Computed values

| Formula | Case | Method | Remark | Result |
|---|---|---|---|---|
| am-InGaZnO₄ | Ga atom (bonded to 4 O and 1 H; to 5 O without the defect; 1.83 Å from the defect) at an O vacancy holding one H (charge +1; as H on metal; the missing O was bonded to 1 In, 1 Ga and 1 Zn; nearest metals Zn at 1.9 Å, Ga at 2.0 Å, In at 2.2 Å, Ga at 2.6 Å and Ga at 2.9 Å) | DFT-r2SCAN | not checked against measurements; a learned potential made the glass; without the cell's charged background, about 0.2 eV higher per unit of positive charge; with the core hole its sign may differ | Ga 1s binding energy shift in the initial-state approximation, relative to the Ga mean in the pristine film 0.42 eV; Ga 1s BE shift (initial state only, same atom, defective minus pristine) 0.42 eV |
| SiO₂ in non-crystalline form | one NH3 molecule, at one cell's lowest site, centred 2.48 Å from the nearest atom of the undisturbed glass, closest contact N to Si 2.03 Å | rev-vdW-DF2 on r²SCAN+rVV10 geometries | not checked against measurements; a learned potential made the glass | solution energy (relative to the free gas, negative if bound) -0.74 eV |